{"formula": "Sr3LaRh8", "sg": "R3m", "xc": "DFT-r2SCAN", "average QTAIM atomic volume of Sr [Å^3]": 16.4, "average QTAIM atomic volume of La [Å^3]": 20.0, "average QTAIM atomic volume of Rh [Å^3]": 19.7}
{"formula": "CoIrAsO6", "sg": "P-31c", "xc": "r2SCAN+U", "average QTAIM atomic volume of Co [Å^3]": 9.4, "average QTAIM atomic volume of Ir [Å^3]": 11.4, "average QTAIM atomic volume of As [Å^3]": 6.0, "average QTAIM atomic volume of O [Å^3]": 11.1}
{"formula": "HoRhGe2", "sg": "Immm", "xc": "DFT-r2SCAN", "average QTAIM atomic volume of Ho [Å^3]": 16.2, "average QTAIM atomic volume of Rh [Å^3]": 19.9, "average QTAIM atomic volume of Ge [Å^3]": 19.1}
{"formula": "CuCoF4", "sg": "Cmmm", "xc": "r2SCAN+U", "average QTAIM atomic volume of Cu [Å^3]": 8.9, "average QTAIM atomic volume of Co [Å^3]": 9.2, "average QTAIM atomic volume of F [Å^3]": 12.5}
{"formula": "TiV2Sn", "sg": "Ama2", "xc": "DFT-r2SCAN", "average QTAIM atomic volume of Ti [Å^3]": 12.2, "average QTAIM atomic volume of V [Å^3]": 14.5, "average QTAIM atomic volume of Sn [Å^3]": 24.9}
{"formula": "La2BiTe", "sg": "R-3m", "xc": "r2SCAN+rVV10", "average QTAIM atomic volume of La [Å^3]": 25.0, "average QTAIM atomic volume of Bi [Å^3]": 46.1, "average QTAIM atomic volume of Te [Å^3]": 44.0}
{"formula": "NaPmTe2", "sg": "R-3m", "xc": "r2SCAN+rVV10", "average QTAIM atomic volume of Na [Å^3]": 10.1, "average QTAIM atomic volume of Pm [Å^3]": 20.6, "average QTAIM atomic volume of Te [Å^3]": 49.5}
{"formula": "Ca4Ni3C4N", "sg": "C2/m", "xc": "DFT-r2SCAN", "average QTAIM atomic volume of Ca [Å^3]": 13.7, "average QTAIM atomic volume of Ni [Å^3]": 18.7, "average QTAIM atomic volume of C [Å^3]": 15.6, "average QTAIM atomic volume of N [Å^3]": 10.7}
{"formula": "RbLi2YCl6", "sg": "R-3", "xc": "r2SCAN+rVV10", "average QTAIM atomic volume of Rb [Å^3]": 28.0, "average QTAIM atomic volume of Li [Å^3]": 3.7, "average QTAIM atomic volume of Y [Å^3]": 13.7, "average QTAIM atomic volume of Cl [Å^3]": 33.0}
{"formula": "FeNiRh2", "sg": "P4/mmm", "xc": "DFT-r2SCAN", "average QTAIM atomic volume of Fe [Å^3]": 10.0, "average QTAIM atomic volume of Ni [Å^3]": 10.9, "average QTAIM atomic volume of Rh [Å^3]": 15.1}
{"formula": "Ca2CdSbP", "sg": "Cmc2_1", "xc": "r2SCAN+rVV10", "average QTAIM atomic volume of Ca [Å^3]": 14.7, "average QTAIM atomic volume of Cd [Å^3]": 22.4, "average QTAIM atomic volume of Sb [Å^3]": 44.6, "average QTAIM atomic volume of P [Å^3]": 33.3}
{"formula": "Fr2AgAlCl6", "sg": "Fm-3m", "xc": "r2SCAN+rVV10", "average QTAIM atomic volume of Fr [Å^3]": 37.6, "average QTAIM atomic volume of Ag [Å^3]": 19.3, "average QTAIM atomic volume of Al [Å^3]": 4.4, "average QTAIM atomic volume of Cl [Å^3]": 28.0}
{"formula": "EuAl4S7", "sg": "Pmn21", "xc": "DFT-r2SCAN", "average QTAIM atomic volume of Eu [Å^3]": 25.1, "average QTAIM atomic volume of Al [Å^3]": 5.1, "average QTAIM atomic volume of S [Å^3]": 33.3}
{"formula": "BaRuIrGe2", "sg": "I-4m2", "xc": "DFT-r2SCAN", "average QTAIM atomic volume of Ba [Å^3]": 25.2, "average QTAIM atomic volume of Ru [Å^3]": 19.4, "average QTAIM atomic volume of Ir [Å^3]": 22.5, "average QTAIM atomic volume of Ge [Å^3]": 19.1}
{"formula": "Al5O3N3", "sg": "Pmm2", "xc": "DFT-r2SCAN", "average QTAIM atomic volume of Al [Å^3]": 3.7, "average QTAIM atomic volume of O [Å^3]": 17.8, "average QTAIM atomic volume of N [Å^3]": 17.3}
{"formula": "Mg12PdCu6", "sg": "Im-3", "xc": "DFT-r2SCAN", "average QTAIM atomic volume of Mg [Å^3]": 7.6, "average QTAIM atomic volume of Pd [Å^3]": 59.5, "average QTAIM atomic volume of Cu [Å^3]": 30.5}